Simulation summary

| Formula | Symmetry | Case | Functional | Remark | Result |
|---|---|---|---|---|---|
| Si(111), with one H on each top Si atom | - | etch step (*Si)SiHF2 + H2O(g) → *SiH + SiHF2(OH)(g) (H2O breaking the last Si-Si back bond), 1.15 nm² cell | HSE06-D3(BJ)//r2SCAN+rVV10 | not checked against measurements | pre-reaction adsorption energy (negative = favorable) -0.21 eV; reaction energy ΔE<sub>r</sub> (free reactants → free products) -0.79 eV; reaction energy before product desorption (relative to isolated reactants) -1.01 eV; desorption energy of the gas-phase product 0.21 eV |
| bare RuAl(110) | - | N atom (in H4NSi3; bonded to 3 Si) of reacted trisilylamine (split into H4NSi3 (on Al and Ru) and 5 × H (on Ru)), coverage 1.00 per nm² | r2SCAN+rVV10 | other products may be lower | internuclear distance of the nitrogen-silicon bond 1.77 Å; height above the topmost non-hydrogen atom of the adsorbate-free surface 2.4 Å |
| hydrogen interstitial defect in a-In-Zn-O, In/Zn = 2/1 | - | 168-atom sample no. 1, Fermi level at the conduction band minimum, against ½H2 | HSE06 | a learned potential made the glass; not checked against measurements | formation energy at the most stable site in charge state +1 -1.46 eV; lowest formation energy over sites at charge -1, considering only hydride configurations at -1 1.10 eV |
| MeNHNH2 adsorbed on α-cristobalite SiO2(101) with 4.9 single silanols per nm² | - | coverage 0.61 per nm², intact | RPBE-D3//r2SCAN+rVV10 | the same calculation in r2SCAN+rVV10 missed its lab check | adsorption energy (negative if bound) -0.91 eV |
| second intermediate in the aqueous cleavage of the Si-O bond of SiF3-OAs(OH)2 (a cluster model of arsenic-doped oxide) by water | - | 3 further explicit waters, in pure water, associative path; at this point: adduct | B3LYP-D4/C-PCM | - | Si–O(leaving group) distance 1.663 Å |
| polar orthorhombic ZrO<sub>2</sub> | - | Rh incorporated on the Zr sublattice (Rh<sub>Zr</sub>) | HSE06 | - | d<sub>NN</sub>(Rh–O) at q = +2 1.80 Å; distance of the Rh atom from the lattice site, charge +2 0.36 Å; d<sub>NN</sub>(Rh–O) at q = +1 1.80 Å; distance of the Rh atom from the lattice site, charge +1 0.34 Å; d<sub>NN</sub>(Rh–O) at q = 0 1.95 Å; distance of the Rh atom from the lattice site, charge 0 0.30 Å |
| rutile TiO2 with 1 Pb for Ti and 2 F for O in 8 formula units | - | lowest arrangement found, stress-free, space group Imm2, the ideal rutile cell's axes a ≤ b | PBEsol on r2SCAN+rVV10 geometries | not checked against measurements | mean Z*<sub>aa</sub>(O) -2.76 e; average Born dynamical charge of O along b -2.76 e; site-averaged BEC of O along c -2.99 e; mean Z*<sub>aa</sub>(F) -1.26 e; average Born dynamical charge of F along b -1.26 e; site-averaged BEC of F along c -2.28 e |
| ZrSi2-type LuGe<sub>2</sub> | - | r2SCAN structure, axes c < a < b | HSE06 + Boltzmann transport with a constant mean free path | the same calculation in r2SCAN missed its lab check; so anisotropic that a polycrystal's value can lie far from the mean | 295 K ordinary Hall coeff. (low field, B along a, − for electrons, + for holes) 2.45 ×10⁻¹⁰ m³/C; ordinary Hall effect (OHE) coefficient in a weak b-axis magnetic field at 295 K (negative for electrons) 1.14 ×10⁻¹⁰ m³/C; low-field ordinary R<sub>H</sub> (295 K, H ∥ c) 5.12 ×10⁻¹⁰ m³/C; 295 K ordinary Hall coeff. (low field, avg. over directions, − for electrons, + for holes) 2.90 ×10⁻¹⁰ m³/C |
| oxygen vacancy in amorphous In–Ga–O (In:Ga = 1:2) | - | mean over samples, Fermi level at the conduction band minimum, against ½O2 | HSE06 | a learned potential made the glass; not checked against measurements | formation energy at the most stable site in charge state +2 2.32 eV; formation energy at the most stable site in charge state 0 2.58 eV |
| aqueous silicon–hydrogen bond oxidation in the SiH(GeH<sub>3</sub>)F–H cluster model of SiGe with HO<sub>2</sub>⁻ as the oxidizing agent | - | 3 further explicit waters, etchant at 1 mol/L, multistep oxidation | ωB97M-V/SMD//B3LYP-D4 | this method missed its lab check; no saddle was found, so a constrained structure stands in for it | electronic energy of the first saddle point (Si–O bond formation) measured from the separated reactants -24.5 kJ/mol |
| cyclo-CH<sub>2</sub>CH<sub>2</sub>CH<sub>2</sub>CH<sub>2</sub>CH<sub>2</sub>CH<sub>2</sub> adsorbed on Mo(321) | - | - | detailed balance with unit sticking on optB88-vdW//rev-vdW-DF2 | the same calculation in rev-vdW-DF2 missed its lab check on binding energies | log10 k<sub>des</sub> (s⁻¹) at 200 °C 7.8; log10 k<sub>des</sub> (s⁻¹) at 300 °C 9.1; log10 k<sub>des</sub> (s⁻¹) at 400 °C 10.0 |
| cobalt at the coincidence-lattice interface of iridium (111) with the nitrogen-terminated (111) face of TiN | - | most stable interstitial site, one solute atom per 1.02 nm², matched at 16:13 surface cells, rotated by 13.9°, TiN strained by 0.8% and 0.8% | r2SCAN | not checked against measurements; an idealized interface, with no sites tried inside the TiN | E<sub>seg</sub> vs. substitutional solute in bulk Ir (E<sub>seg</sub> < 0: segregation favored) -0.64 eV |
| Mo(NMe2)4 adsorbed on bare Cu(111) | - | coverage 0.67 per nm², intact | r2SCAN+rVV10 | - | net Bader charge of the adsorbate 0.14 e; ΔΦ<sub>ads</sub> -1.52 eV; absolute Hirshfeld spin moment of the adsorbate 1.07 μB |
| Ge(110) surface with all other surface sites capped by H | - | reaction SiH3* + H* → SiH2* + H2(g) (elimination from an adsorbed fragment; the group's H leaves with the other site's H) at two bonded surface atoms (Ge-SiH3 and Ge-H), 1.36 nm² cell | r2SCAN+rVV10 | - | d(H–H) at the TS (bond formed) 0.83 Å; transition-state interatomic distance of the Si–H bond broken in the reaction 2.06 Å; transition-state interatomic distance of the Ge–H bond broken in the reaction 2.21 Å; lower bound on ν‡ (imaginary mode, absolute value) 313 cm^-1 |
| amorphous multicomponent oxide with In, Ga and Zn cations in a mole ratio of 1:3:6 | - | O atom (bonded to 1 Ga and 2 Zn; 2.56 Å from the defect) at interstitial H (charge +1; as a hydroxyl; nearest metals Ga at 2.4 Å, Zn at 2.4 Å, Zn at 2.6 Å, Ga at 3.2 Å and Zn at 3.4 Å) | LAK on r2SCAN geometries | such values missed their lab check; a learned potential made the glass | ¹⁷O quadrupolar coupling constant C_Q 5.02 MHz |
| layer of adsorbed acetylacetonate ligands on the Co/Si-terminated CoSi<sub>2</sub>(110) surface | - | 1.62 nm² cell, acac: acetylacetonate | rev-vdW-DF2 | - | φ (coverage 0.6 nm⁻²) 4.71 eV; adsorbate Bader charge, averaged over the adlayer, at 0.6 adsorbates/nm² -2.18 e; φ (coverage 1.2 nm⁻²) 4.58 eV; adsorbate Bader charge, averaged over the adlayer, at 1.2 adsorbates/nm² -2.46 e; φ (coverage 1.9 nm⁻²) 4.25 eV; adsorbate Bader charge, averaged over the adlayer, at 1.9 adsorbates/nm² -2.22 e |
| HfCp2 adsorbed on Si-terminated HfSi(210) (axes b < c < a) | - | - | rev-vdW-DF2 | - | shortest Hf-Si distance (adsorbate Hf, surface Si) 2.79 Å; minimum Hf-Hf bond length between adsorbate and surface 3.37 Å; shortest C-Hf distance (adsorbate C, surface Hf) 2.53 Å; shortest H-Hf distance (adsorbate H, surface Hf) 2.17 Å; longest Hf-C bond length in the adsorbate 2.60 Å; maximum C–C bond distance in the adsorbate 1.44 Å |
| Al<sub>2</sub>Ca intermetallic | No. 227 | randomly distributed substitutional Al on Ca sites, 5.9 per 100 lattice sites, or 18% of the Ca sites | PBEsol | - | RMS atomic displacement from lattice sites 0.09 Å; largest principal strain against the perfect crystal at equal volume (in any cell, uncertain by up to 2 points) 0.4 % |
| distorted, bare (100) slab of cubic TaN | - | Si atom (in C3H10NSi; bonded to N and 3 C) of reacted SiMe3(NHSiMe3) (split into C3H10NSi (on Ta) and C3H9Si (on Ta)), coverage 0.65 per nm² | PBEsol ΔSCF on r2SCAN+rVV10 geometries | not checked against measurements; the thin slab distorts; the surface is metastable, as it has a lower form; the slab is probably too thin, so it may be 0.4 eV off; other products may be lower | core-level Si 2p3/2 binding-energy shift (relative to Si bonded to N and 3 C in gaseous SiMe3(NHSiMe3), after adding the adsorbate-free surface's work function) -1.41 eV |
| PtSi | Pnma | (111) surface, outer planes as cut: Pt/Pt/Si/Pt at depths of 0.0/0.3/1.1/1.4 Å, axes: 5.7 × 3.6 × 6.0 Å | rev-vdW-DF2 | not checked against measurements | surface formation energy (at mid-range chemical potentials) 1.50 J/m²; surface formation energy (Si-poor limit) 1.40 J/m²; surface formation energy (Si-rich limit) 1.59 J/m² |
| initially bare Ru(0001), after adsorbing 15.9 Br per nm² | - | 0.76 nm² cell | r2SCAN+rVV10 | a rebuilt layer, which a real surface needn't reach; this method missed its lab check on level shifts | work function Φ 6.29 eV; work-function difference, modified minus unmodified surface 1.21 eV |
| neutral As atom interacting with a neutral Zr atom in vacuum | - | lowest electronic state found | scalar-relativistic r2SCAN | - | energy gap between the two lowest electronic configurations found at 2.2 Å 0.34 eV |
| the aqueous reaction Si(NH2)3(NHSi(NH2)3) + H2O → Si(NH2)4 + Si(OH)(NH2)3 | - | undissociated molecules at 1 mol/L in pure water, no explicit solvent | DLPNO-CCSD(T)/CBS//B3LYP-D4 plus ωB97M-V/SMD solvation | checked against only a few measurements | G(products) − G(reactants) at 25 °C -43.1 kJ/mol |
| neutral Rh atom interacting with a neutral Sb atom in vacuum | - | lowest electronic state found, relative to the separate atoms | scalar-relativistic LDA | not checked against measurements | interaction energy at a separation of 0.8 Å 628.7 eV; interaction energy at a separation of 0.9 Å 393.8 eV; interaction energy at a separation of 1 Å 252.6 eV; interaction energy at a separation of 1.1 Å 163.2 eV; interaction energy at a separation of 1.2 Å 104.4 eV; interaction energy at a separation of 1.3 Å 65.92 eV |
| a-Ta<sub>2</sub>O<sub>5</sub> slab with 4.7 surface OH per nm² | - | ethanol adsorbed, 1.27 nm² cell | transition-state theory on r2SCAN+rVV10 | not checked against measurements; one patch of a glass that a learned potential made; the slab has a lower form | k<sub>B</sub> T² d ln k<sub>des</sub>/dT for molecular desorption at 250 °C 1.08 eV; lg(A/s⁻¹) for desorption of the undissociated molecule, T = 250 °C 17.1; common logarithm of k<sub>des</sub> in s⁻¹ for the molecularly adsorbed species leaving intact at 150 °C 4.2; common logarithm of k<sub>des</sub> in s⁻¹ for the molecularly adsorbed species leaving intact at 250 °C 6.7; common logarithm of k<sub>des</sub> in s⁻¹ for the molecularly adsorbed species leaving intact at 350 °C 8.4; common logarithm of k<sub>des</sub> in s⁻¹ for the molecularly adsorbed species leaving intact at 450 °C 9.5 |
| amorphous Al2O3 with 7.2 OH per nm² | - | reaction MoCl5 → MoCl4* + Cl* at a full inhibitor layer of hexafluoroacetylacetone (enol) (bound by Hhfac + OH* → C5HO2F6* + H2O; 2.7 per nm²), 1.11 nm² cell | optB88-vdW//r2SCAN+rVV10 | not checked against measurements; an unconfirmed saddle; one patch of a glass that a learned potential made; the slab has a lower form | E<sub>TS</sub> relative to the separated reactants 1.38 eV; ΔE‡ (from the adsorbed state) 2.03 eV; inhibitor-induced shift in transition-state energy (inhibited minus uninhibited surface, each at its best site) 2.96 eV |
| amorphous Ga-Zn mixed oxide with a molar Ga-to-Zn ratio of 5:1 | - | Ga atom (bonded to 4 O at 1.83 to 1.90 Å), defect-free, quenched sample 1 | r2SCAN with semicore states | such values missed their lab check; a learned potential made the glass | quadrupole interaction constant C_Q of the ⁷¹Ga nucleus 18.5 MHz |
| Si(001)-(2×1), otherwise clean, 1 subsurface As atom under the site | - | reaction H* + H* → H2(g) (recombinative desorption) at the two atoms of one dimer (Si-H and Si-H), 2.36 nm² cell | transition-state theory on RPBE//r2SCAN+rVV10 | r2SCAN+rVV10 missed its lab check on barriers | base-10 logarithm of the barrier-crossing rate constant in s⁻¹ at 400 °C -4.4; base-10 logarithm of the barrier-crossing rate constant in s⁻¹ at 600 °C -0.3; base-10 logarithm of the barrier-crossing rate constant in s⁻¹ at 800 °C 2.3; base-10 logarithm of the barrier-crossing rate constant in s⁻¹ at 1000 °C 4.1 |
| Re on W's site in free-standing monolayer WSSe (Janus 2H) | - | - | rev-vdW-DF2 | not checked against measurements | neutral defect formation energy referenced to hcp Re and bcc W 1.70 eV |
| reaction H2* → 2 H* on Al-terminated θ-CuAl2(001) precovered with 9.6 Cl per nm² | - | 1.46 nm² cell | rev-vdW-DF2 | this method missed its lab check on clean surfaces' barriers; the surface itself rearranges; the layer has a lower arrangement that the search missed; the saddle has no imaginary mode on a rigid slab; may include a further rebuilding of the surface; DFT didn't follow the whole path | energy barrier for the surface reaction from the adsorbed initial state 1.05 eV; E<sub>TS</sub> − E(separately adsorbed products) 1.46 eV |
| gas-phase reaction LaCl → La + Cl | - | - | ωB97M(2)//PBE0-D3(BJ) | not checked against measurements; a ground state's spin is unsure; spin-orbit coupling is treated only roughly | bond dissociation enthalpy, ΔH_298 494.9 kJ/mol |
| (11-25)[1-100] STGB in hcp Os | - | - | LAK + Landauer transport | the same calculation in r2SCAN missed its lab check | Sharvin-corrected specific resistance 0.934 fΩ m²; mean reflection coefficient for electrons 57.6 %; Landauer G/A 0.6160 ×10¹⁵ S/m² |